DD-PBE0 on HSE06 geometries run on bixbyite In2O3 (Ia-3), Ag on In's site, charge -1, spin 1/2, on the In site with 6 O at a mean 2.19 Å, about C2 symmetry, nucleus: In with 6 O at 2.14 to 2.24 Å, 3.77 Å from the atom with the most spin, mean of 2 alike (remark: the isotropic part lacks core polarization) finished: Fermi contact hyperfine parameter a of ¹¹⁵In = -16.3 MHz, ¹¹⁵In anisotropic HF coupling A_aniso (A∥ = A_iso + 2A_aniso) = 1.56 MHz
HSE06 run on ZB indium monophosphide, In-site As (As_In), charge +1, spin 1/2, about Td symmetry, nucleus: In with 4 P at 2.55 to 2.56 Å, 4.93 Å from the atom with the most spin, mean of 6 alike (remark: the isotropic part lacks core polarization) finished: Fermi contact hyperfine parameter a of ¹¹⁵In = 4.09 MHz, ¹¹⁵In anisotropic HF coupling A_aniso (A∥ = A_iso + 2A_aniso) = 0.12 MHz